Computed values

FeB-type TiSi (Pnma), (001) surface, 10.0 Å film by DFT (PBEsol) -> work function 4.20 eV
MoWGe2Si2(010) (Amm2, no. 38), 7.0 Å film by DFT (PBE) -> work function 4.32 eV
Ni2PtFe3(100) (C2/m, no. 12), 7.7 Å film by DFT (PBEsol) -> work function 4.28 eV
WNbS4 (Cm, no. 8), free-standing 2D crystal, 1 layer by r2SCAN+rVV10+SOC -> work function 6.06 eV
hafnium nitride iodide, neutral N vacancy (V_N) in a sheet, under -2% of biaxial strain in its plane, 24-atom cell by DFT (PBEsol) (remark: doubtful) -> work function 3.87 eV
cobalt, thin (0001)-oriented layer, about 14 Å thick by DFT (PBEsol) -> work function 5.08 eV
Mn2SiGe(100) (P21, no. 4), 13.7 Å film by DFT (PBEsol) -> work function 4.37 eV
TiRuAgAl (F-43m), (110) surface, 6.6 Å film by DFT (PBE) -> work function 4.37 eV
WC-type NbN (P-6m2), (11-20) surface, 7.3 Å film by DFT-LDA -> work function 4.32 eV [lab value: NbN (phase not stated): work function = 3.92 eV]
Nb2TiCN2(010) (Imm2, no. 44), 8.7 Å film by DFT-LDA -> work function 3.41 eV
Pt4Os(10-11) (R-3m, no. 166), 7.1 Å film by DFT (PBEsol) -> work function 5.63 eV
BC31, free-standing 2D crystal by DFT (PBEsol) -> work function 5.03 eV
cobalt disilicide, thin (110)-oriented layer, about 9 Å thick, with Ti for the outermost Si by DFT (PBEsol) -> work function 4.52 eV
ThCr2Si2-type BaRh2As2 (I4/mmm), (101) surface, 11.5 Å film by DFT (r2SCAN) -> work function 4.05 eV
WTi2SSe5, free-standing 2D crystal by DFT (PBEsol) -> work function 5.76 eV
β1-AlCu3(110) (Fm-3m, no. 225), 6.2 Å film by DFT (PBE) -> work function 4.65 eV
NbTi3CN3(010) (Cm, no. 8), 4.5 Å film by WC -> work function 3.33 eV
MoGeSi (I4mm), (110) surface, 11.5 Å film by DFT-LDA -> work function 4.60 eV
vacancy-ordered double perovskite WRb2Cl6(111) (Fm-3m, no. 225), 5.7 Å film by DFT (PBEsol) -> work function 3.95 eV
CrTi3N4(010) (C2/m, no. 12), 7.4 Å film by DFT (PBEsol) -> work function 3.59 eV
Al5NiCo(010) (Cm, no. 8), 5.6 Å film by DFT (PBE) -> work function 4.30 eV
W2Si3Ge(010) (Amm2, no. 38), 6.9 Å film by DFT (PBE) -> work function 4.34 eV
AlCu, (100) film, about 9 Å thick, with Ni for the outermost Al by DFT (PBEsol) -> work function 4.57 eV
zirconium silicon telluride(100) (P4/nmm, no. 129), 3.7 Å film by DFT (PBEsol) -> work function 4.51 eV